Simulation summary

We ran MACE-MPA-0 (machine-learned potential) on Hf₄Fe [I4/m] (at 6 GPa) and found that its lowest Γ-point phonon frequency excluding acoustic modes (imaginary reported as negative) is 39.72 cm-1.

We ran GGA-PBEsol on Be₂Zn₅S₅Te₂ [R3m] and found that its lowest Γ-point phonon frequency excluding acoustic modes (imaginary reported as negative) is 27.85 cm-1.

When chalcopyrite AgAlSe₂ (+2% uniaxial strain along [001], other dimensions held) is calculated with PET-OMat-S (machine-learned potential), the lowest Γ-point phonon frequency excluding acoustic modes (imaginary reported as negative) is 29.16 cm-1.

When YCo2Ge2 [I4/mmm] (+3% biaxial strain in the (001) plane, other dimensions held) is calculated with BEEF-vdW, the lowest Γ-point phonon frequency excluding acoustic modes (imaginary reported as negative) is 120.0 cm-1.

When ScTiN [P-6m2] (on the lattice of ScZrN) is calculated with HSE12s, the lowest Γ-point phonon frequency excluding acoustic modes (imaginary reported as negative) is 66.89 cm-1.

When HfNiCuSi₂ [I4̄m2] is calculated with HISS, the lowest Γ-point phonon frequency excluding acoustic modes (imaginary reported as negative) is 139.7 cm-1.

When A-type Y₂O₃ [P3̄m1] (+1.6% biaxial strain in the (0001) plane) is calculated with r²SCAN, the lowest Γ-point phonon frequency excluding acoustic modes (imaginary reported as negative) is 140.6 cm-1, the average ε_∞ is 4.125, the mean long-wavelength refractive index is 2.031 and the extraordinary minus ordinary refractive index is -0.035. Experiment gives unstrained Y2O3 (Ia-3) an electronic permittivity of 3.64. Experiment gives unstrained Y2O3 (bixbyite, Ia-3) a refractive index of 1.91 (at 589 nm).

We ran GGA-PBEsol on Ti₃Co₂Ir₃ [P6̄2m] (-3.6% uniaxial strain along [0001], other dimensions held) and found that its lowest Γ-point phonon frequency excluding acoustic modes (imaginary reported as negative) is 90.64 cm-1.

When K₂ZnGeCl₆ [R3] (+3% biaxial strain in the (10-10) plane) is calculated with B3LYP, the lowest Γ-point phonon frequency excluding acoustic modes (imaginary reported as negative) is 35.26 cm-1.

When RbBaSb [P6₃/mmc] is calculated with r²SCAN, the lowest Γ-point phonon frequency excluding acoustic modes (imaginary reported as negative) is 53.40 cm-1, the isotropic average of the lattice thermal conductivity tensor at 300 K is 1.030 W m⁻¹ K⁻¹, the lattice thermal conductivity perpendicular to the c axis at 300 K is 1.012 W m⁻¹ K⁻¹, the c-axis component of the lattice thermal conductivity tensor at 300 K is 1.065 W m⁻¹ K⁻¹ and the average lattice thermal conductivity of the isotopically pure crystal at 300 K is 1.033 W m⁻¹ K⁻¹.

When SnSi₃ [Cm] (+3% biaxial strain in the (001) plane, other dimensions held) is calculated with HSE06, the lowest Γ-point phonon frequency excluding acoustic modes (imaginary reported as negative) is 68.86 cm-1.

We ran GGA-PBEsol on ZrPt₆Si₄ [P6̄m2] (on the lattice of ZrNi6Si4) and found that its lowest Γ-point phonon frequency excluding acoustic modes (imaginary reported as negative) is 60.39 cm-1.

We ran SevenNet-l3i5 (machine-learned potential) on CrGe₂ [P6₂22] (on the lattice of CrSi2) and found that its lowest Γ-point phonon frequency excluding acoustic modes (imaginary reported as negative) is 106.4 cm-1.

When LaYMn₂Rh₂P₄ [C222] is calculated with GGA-PBEsol, the lowest Γ-point phonon frequency excluding acoustic modes (imaginary reported as negative) is 93.66 cm-1.

We ran GGA-PBEsol on HfVSi₂O₇ [C2] (at 3 GPa) and found that its lowest Γ-point phonon frequency excluding acoustic modes (imaginary reported as negative) is 116.2 cm-1.

When LaRh2B2O [I4/mmm] (+4.5% shear strain between [110] and [001]) is calculated with PET-MAD-S 1.6 (machine-learned potential), the lowest Γ-point phonon frequency excluding acoustic modes (imaginary reported as negative) is 99.85 cm-1.